RPBE on rescaled r2SCAN geometries predicts that O bound to the Zr vacancy in zirconium monocarbide (ZrC) [Fm$\bar{3}$m] (O next to 5 Zr, host C displaced off the lattice sites) (remark: not checked against measurements; the lone vacancy reconstructs, with host C displaced off the lattice sites) has a ZPE-uncorrected E$_{bind}$(O_i–vacancy) with attraction taken as positive of 4.06 eV and an E$_b$(O–vacancy) for interstitial O (positive = bound, incl. r²SCAN ZPE) of 4.05 eV.
RPBE on rescaled r2SCAN geometries predicts that the O–vacancy complex in rhenium (Re) [P6$_3$/mmc] (O next to 3 Re) (remark: not checked against measurements) has a ZPE-uncorrected E$_{bind}$(O_i–vacancy) with attraction taken as positive of 2.17 eV and an E$_b$(O–vacancy) for interstitial O (positive = bound, incl. r²SCAN ZPE) of 2.21 eV.
RPBE on rescaled r2SCAN geometries gives O bound to the Nb vacancy in niobium disilicide (NbSi$_2$) [P6$_2$22] (O next to 3 Si) (remark: not checked against measurements) a ZPE-uncorrected E$_{bind}$(O_i–vacancy) with attraction taken as positive of 1.59 eV and an E$_b$(O–vacancy) for interstitial O (positive = bound, incl. r²SCAN ZPE) of 1.60 eV.
r2SCAN gives O bound to the W vacancy in tungsten semicarbide (W$_2$C) [P$\bar{3}$1m] (O next to 3 W and 1 C) (remark: not checked against measurements) a ZPE-uncorrected E$_{bind}$(O_i–vacancy) with attraction taken as positive of 1.34 eV and an E$_{bind}$(O_i–vacancy) incl. ZPE (attraction positive) of 1.35 eV.
r2SCAN+rVV10 on rescaled r2SCAN geometries predicts that O trapped at a vacancy of N in NbN [P-6m2] (O next to 6 Nb and 2 N) (remark: not checked against measurements) has a ZPE-uncorrected E$_{bind}$(O_i–vacancy) with attraction taken as positive of 6.28 eV and an E$_b$(O–vacancy) for interstitial O (positive = bound, incl. r²SCAN ZPE) of 6.32 eV.